Crystal  Symmetry  Theory  Result
monoclinic Ba3Al2P4  #15  r²SCAN+rVV10  u_rms(P) along a at 298 K 0.102 Å; u_rms(P) along b at 298 K 0.090 Å; rms vibrational amplitude of phosphorus in the c direction at 298 K 0.112 Å
monoclinic LiSmP4O12  #15  r2SCAN  u_rms(Li) along a at 298 K 0.120 Å; u_rms(Li) along b at 298 K 0.101 Å; rms vibrational amplitude of lithium in the c direction at 298 K 0.117 Å; u_rms(Sm) along a at 298 K 0.075 Å; u_rms(Sm) along b at 298 K 0.073 Å; rms vibrational amplitude of samarium in the c direction at 298 K 0.074 Å
tetragonal CrGeSbO6  #102  r²SCAN+U  rms vibrational amplitude of oxygen in the c direction at 298 K 0.057 Å; rms thermal displacement of O atoms normal to the c axis at 298 K 0.070 Å
tetragonal CaZnSi2N4  #82  r2SCAN  rms vibrational amplitude of nitrogen in the c direction at 298 K 0.079 Å; rms thermal displacement of N atoms normal to the c axis at 298 K 0.067 Å